| compound | space group | system | functional | remark | result |
|---|---|---|---|---|---|
| monoclinic CeSe2Cl2 | C2/m | - | r2SCAN+rVV10 | - | average volume per atom 28 Å3/atom |
| Zn5TeSe4 | I-4m2 | Te on Se's site, site 4f at 0 0.5 0.65, in the growth that favours it most | r2SCAN with HSE06 band edges | - | E_form at the VBM (q = 0) 0.10 eV |
| Sc0.5Y0.5Ni4As2 | P42/mnm | random mixed crystal | r2SCAN meta-GGA | - | enthalpy of mixing 0.7 meV atom⁻¹; enthalpic interaction parameter 0.019 eV per shared site; density 7.93 g/cm³; excess volume relative to Vegard's law 0.0 % |
| tetragonal LaCoGe3 (lanthanum cobalt germanide) | I4mm | (001)-oriented surface, top layer La, then Ge and, on the other side, top layer Co, then 2 Ge | r2SCAN meta-GGA | - | mean specific surface energy 1.42 J m-2; mean tensile surface stress averaged over in-plane directions -0.1 N/m |
| L21 Ru2MnGa (110) surface | - | top layer Ru2MnGa, then Ru2MnGa | r2SCAN meta-GGA | - | mean in-plane tensile surface stress 2.2 N/m |
| ZnRh0.5V1.5O4 | I41/a | random mixed crystal | r2SCAN+U | - | average V–O bond length 2.02 Å; average Rh–O bond length 2.05 Å |
| half-Heusler YPdSb | - | oxygen atom occupying an antimony lattice site, under the most favorable growth conditions for the defect | r2SCAN with HSE06 band edges | - | E_form at the VBM (q = +1) 4.27 eV; E_form at the VBM (q = 0) 4.09 eV; E_form at the VBM (q = -1) 4.31 eV |
| trigonal SrMg2N2 (strontium magnesium nitride) | P-3m1 | hydrogen interstitial defect | r2SCAN with HSE06 band edges | further charges may be stable | (+1/−1) defect level above the top of the valence band 2.25 eV; (+1/−1) defect level below the bottom of the conduction band 0.66 eV |
| β-gallium oxide | - | beryllium atom occupying a gallium lattice site paired with a zinc atom occupying a gallium lattice site | r2SCAN meta-GGA | - | (0/−1) defect level above the top of the valence band 0.40 eV; (−1/−2) defect level above the top of the valence band 1.01 eV |
| trigonal MgBr2 (magnesium bromide) | P-3m1 | - | r2SCAN+rVV10 | - | E_exf per unit area 11.6 meV/Å^2; energy cost per atom of exfoliating a layer 49 meV atom⁻¹; depth of the monolayer valence band maximum below the vacuum level 7.75 eV; depth of the monolayer conduction band minimum below the vacuum level 1.99 eV; geometric thickness of one layer (without vdW radii) 3.00 Å |
| orthorhombic LaMg2NbN4 (lanthanum magnesium niobium nitride) | Pmn21 | lanthanum vacancy, under the most favorable growth conditions for the defect | r2SCAN with HSE06 band edges | further charges may be stable | defect formation enthalpy with the Fermi energy at midgap 5.61 eV |
| tetragonal La2Pd2O5 (lanthanum palladium oxide) | P42/m | chlorine atom occupying an oxygen lattice site, Wyck. 8k, x/a = 0.2, y/b = 0.59, z/c = 0.24 | r2SCAN with HSE06 band edges | - | emission FWHM at room temperature for hole capture in charge state 0 0.49 eV |
| tetragonal ordered Mg0.5Cd0.5Se (001) surface | P-4m2 | top layer a half layer of Cd, then Se, from the bulk band edges | r2SCAN+rVV10 | - | E_vac − E_CBM 4.1 eV |
| cubic Co2VSi (cobalt vanadium silicide) | Fm-3m | (111)-oriented surface, top layer a half layer of Si, then Co | r2SCAN meta-GGA | - | displacement of surface silicon atoms away from the middle of the slab -0.26 Å |
| monoclinic Cs3NpO2Cl4 (100) surface | C2/c | top layer a half layer of Cs, then Cl, from the bulk band edges | r2SCAN+rVV10 | - | ionization potential 3.9 eV |
| Zr3Ga2 | P4/mbm | (110) surface, ending in Zr over 2 Zr | r2SCAN meta-GGA | - | electron work function 3.9 eV |
| monoclinic C4H8CdO6 | P21/c | - | r2SCAN+rVV10 | - | rigid-layer exfoliation energy 36.2 meV/Å^2; interlayer d-spacing of the bulk 7.34 Å; minimum interatomic separation between neighbouring layers 1.67 Å |
| La2Cu0.75Pd0.25O4 | I4/mmm | random mixed crystal | r2SCAN meta-GGA | - | average Cu–O bond length 1.99 Å; average Pd–O bond length 2.06 Å |
| Sc5Si0.75Sn2.25 | P63/mcm | random mixed crystal | r2SCAN meta-GGA | - | enthalpy of mixing 15.6 meV atom⁻¹; enthalpic interaction parameter 0.222 eV per shared site; density 4.74 g/cm³; excess volume relative to Vegard's law 0.2 % |
| rhombohedral ordered Mg0.5Hg0.5Se0.5S0.5 (11-20) surface | R3m | top layer MgHgSeS, then MgHgSeS, from the bulk band edges | r2SCAN+rVV10 | - | ionization potential 5.5 eV |
| orthorhombic lanthanum tantalate | - | - | r2SCAN with HSE06 band edges | The perfect crystal gains by a distortion that a defect or a carrier set off in another calculation, so it is probably unstable at 0 K, and these numbers are for the undistorted form | Fermi-level limit for hole doping measured upward from the top of the valence band 1.66 eV |
| monoclinic ordered WSe0.5S1.5 | Pm | rhenium atom occupying a tungsten lattice site, 1b (0.49 0.5 1.0), allowed μi giving the lowest defect E_form | r2SCAN+rVV10 with HSE06 band edges | - | E_form at the VBM (q = +1) 0.20 eV; E_form at the VBM (q = 0) 1.20 eV |
| orthorhombic CaPd3P (calcium palladium phosphide) | Aea2 | (111)-oriented surface, top layer Ca2Pd2, then Pd | r2SCAN meta-GGA | - | electron work function 4.1 eV |
| tetragonal HfTi2Pt4Sb4 (hafnium titanium platinum antimonide) | I-42m | (110)-oriented surface, top layer HfPt2Sb2, then Pt and, on the other side, top layer Pt, then Ti2Sb2 | r2SCAN meta-GGA | - | mean specific surface energy 1.47 J m-2; mean tensile surface stress averaged over in-plane directions 1.7 N/m |